First-principles data

1. La-Co-Pd compound La3Co7Pd2 [#166]: PET-OMat-S (machine-learned potential) (remark: without LO-TO splitting) highest optical phonon frequency at Γ 215 cm⁻¹
2. strontium copper vanadium oxide SrCu3V4O12 [#12]: PBE+U lattice parameter a 10.51 Å, length of lattice vector b 7.415 Å, unit-cell edge length c 7.452 Å, β angle of the conventional unit cell 134.7 degrees